We ran r²SCAN on HSE06 geometries on a substitutional platinum dopant (Pt_Si) in diamond cubic silicon [Fd-3m, No. 227] (charge -1, spin 1/2, about C1 symmetry, nucleus: Si with 1 Pt at 2.31 Å and 3 Si at 2.31 to 2.41 Å, 2.31 Å from the atom with the most spin) (remark: not the lowest state that a search found; the ground state is unsure; rough, as it's sensitive to the k-mesh; the isotropic part lacks core polarization) and found that its ²⁹Si isotropic hf coupling (Axx + Ayy + Azz)/3 is 34.5 MHz and its anisotropic ²⁹Si hyperfine constant b (A∥ = a + 2b) is 2.68 MHz.